Calculated properties

crystal & symmetry & case & functional & remark & result \\
\hline
HgGeSe & Pmn21 & (100) surface, 11.6 Å film & HSE06 & doubtful: it includes the strain energy of another functional's geometry & γ$_{surf}$ 0.15 J/m^2 \\
tetragonal AgLaO & P4/nmm, No. 129 & (100) slab, 8.0 Å film & HSE06 & - & computed E$_g$ (direct) 0.155 eV \\
Ga$_5$InTe$_3$Se$_3$ & - & neutral point defect Te$_{\mathrm{Ga}}$ (site 5 of 5) in a sheet, 36-atom cell, from the pure elements & LDA & doubtful: it includes the strain energy of another functional's geometry & ΔE$_f$ 2.24 eV \\
K2CdSiTe4 & I-42m & (100) surface, 4.2 Å film & r2SCAN & - & γ$_{surf}$ 0.22 J/m^2 \\